Calculated properties

We ran WC on KCo2S2 (space group I4/mmm) (remark: doubtful: the result may owe much to the strain of another method's geometry) and found that its max. atomic spin moment m_s is 1.887 μ_B.